Calculated properties

## ordered Sn0.125Si0.875C (space group R3m)
r2SCAN results
ΔHf: -0.1 eV atom⁻¹

## MgZnSe2 (space group P3m1), Sb substituting for Se (site 6 of 6), 5.56% Sb
PBEsol results
total magnetization of the cell: 1 Bohr magnetons
largest single-site spin moment (m_max): 0.193 Bohr magnetons